| Formula | Space group | Functional | Remark | ΔE_mix vs. R3 Ga₃AlO₆ and R3 Sc₃AlO₆ [meV atom⁻¹] |
|---|---|---|---|---|
| AlGa₂O₆Sc | R3 | HSE06 hybrid DFT | doubtful: it includes the strain energy of another functional's geometry | 12.68 |